First-principles data

rev-vdW-DF2 gives the elementary step acac* + HCOOH* -> Hacac* + HCOO* on the Ir(100) surface (Hacac: acetylacetone (enol), acac: acetylacetonate) (remark: the barrier may be too low, as DFT didn't follow the whole path) a O-H distance in the transition state (breaking bond) of 1.31 Å, a O-H distance in the transition state (forming bond) of 1.16 Å, a magnitude of the transition state's imaginary frequency (rigid slab) of 690 cm-1, a net Bader charge on the adsorbate in the transition state of -1.15 e and a zero-point correction to the forward barrier of -0.10 eV.

rev-vdW-DF2 gives the elementary step H2O(ads) + O(ads) → 2 OH(ads) on Mo(110) precovered with 8.0 O atoms/nm² (lateral cell area: 1.12 nm²) (remark: the layer rearranges into a higher form than its reference, and a lower one may exist) a O-H distance in the transition state (breaking bond) of 1.26 Å, a H-O distance in the transition state (forming bond) of 1.20 Å, a magnitude of the transition state's imaginary frequency (rigid slab) of 1085 cm-1, a net Bader charge on the adsorbate in the transition state of -1.09 e and a zero-point correction to the forward barrier of -0.13 eV.

rev-vdW-DF2 predicts that the H-transfer step from adsorbed CHOH to the Rh(100) surface, CHOH* → HCO* + H* (remark: further bonds break past the saddle) has a O-H distance in the transition state (breaking bond) of 1.44 Å, a magnitude of the transition state's imaginary frequency (rigid slab) of 1114 cm-1, a net Bader charge on the adsorbate in the transition state of -0.22 e and a zero-point correction to the forward barrier of -0.22 eV.